First-principles data

1. orthorhombic BiNiTe (bismuth nickel telluride) in Pmn21, orthorhombic: r2SCAN interband ε2 (0.5 eV) 55, interband ε2 (0.75 eV) 29, interband ε2 (1 eV) 26, interband ε2 (1.25 eV) 29, interband ε2 (1.5 eV) 36, interband ε2 (2 eV) 26
2. tetragonal Cu-Au-Ga compound CuAuGa in I4mm, tetragonal: r2SCAN interband ε2 (0.5 eV) 26, interband ε2 (0.75 eV) 32, interband ε2 (1 eV) 58, interband ε2 (1.25 eV) 31, interband ε2 (1.5 eV) 20, interband ε2 (2 eV) 8.6
3. monoclinic Sr-Mg-Ga compound Sr4Mg3Ga2 in C2/m, monoclinic: r2SCAN interband ε2 (3 eV) 7.2, interband ε2 (5 eV) 2.7
4. trigonal Ni-Rh-Zn compound Ni2RhZn6 in P-3m1, trigonal: r2SCAN interband ε2 (0.5 eV) 94, interband ε2 (0.75 eV) 42, interband ε2 (1 eV) 25, interband ε2 (1.25 eV) 24, interband ε2 (1.5 eV) 20, interband ε2 (2 eV) 18
5. orthorhombic Ti-Mo-Ni compound Ti3MoNi in Cmcm, orthorhombic: r2SCAN interband ε2 (0.5 eV) 97, interband ε2 (0.75 eV) 80, interband ε2 (1 eV) 54, interband ε2 (1.25 eV) 44, interband ε2 (1.5 eV) 41, interband ε2 (2 eV) 32
6. hexagonal Ti2CSe in P63/mmc, hexagonal: r2SCAN interband ε2 (3 eV) 8.7, interband ε2 (5 eV) 13
7. tetragonal CaCr2P2 (calcium chromium phosphide) in I4/mmm, tetragonal: r2SCAN interband ε2 (0.5 eV) 29, interband ε2 (0.75 eV) 16, interband ε2 (1 eV) 11, interband ε2 (1.25 eV) 13, interband ε2 (1.5 eV) 14, interband ε2 (2 eV) 12
8. Y2Sc4Ge3O2 in I4/mmm: r2SCAN interband ε2 (3 eV) 10, interband ε2 (5 eV) 8.4
9. orthorhombic Ti5Ge2As2 in Cmce, orthorhombic: r2SCAN interband ε2 (0.5 eV) 75, interband ε2 (0.75 eV) 48, interband ε2 (1 eV) 35, interband ε2 (1.25 eV) 26, interband ε2 (1.5 eV) 21, interband ε2 (2 eV) 14
10. tetragonal MgNiRh2C (magnesium nickel rhodium carbide) in P4/mmm, tetragonal: r2SCAN interband ε2 (0.5 eV) 41, interband ε2 (0.75 eV) 49, interband ε2 (1 eV) 42, interband ε2 (1.25 eV) 44, interband ε2 (1.5 eV) 34, interband ε2 (2 eV) 25
11. tetragonal GaSnSe2 (gallium tin selenide) in I4/mcm, tetragonal: r2SCAN+rVV10 interband ε2 (3 eV) 8.0, interband ε2 (5 eV) 10
12. tetragonal Hf-Fe-Rh compound Hf2FeRh in P4/mmm, tetragonal: r2SCAN interband ε2 (0.5 eV) 54, interband ε2 (0.75 eV) 42, interband ε2 (1 eV) 26, interband ε2 (1.25 eV) 20, interband ε2 (1.5 eV) 16, interband ε2 (2 eV) 16